DFT results

* Cu2NaO4 (I41/a): DFT (r2SCAN) total magnetic moment per atom 0.14 μ_B/atom